DFT results

DFT-PBEsol predicts that rhombohedral GaCo3Hf2 in #166 has a formation energy of -0.47 eV atom⁻¹.
SevenNet-l3i5+D3(BJ) (machine-learned potential) predicts that BiAs7O12 in P1 has a formation energy of -1.17 eV atom⁻¹.
DFT-PBEsol predicts that BaCuSO6 in P312 has a formation energy of -1.34 eV atom⁻¹.
RPA@r²SCAN predicts that tetragonal MoSrNO2 in #123 has a formation energy of -1.92 eV atom⁻¹.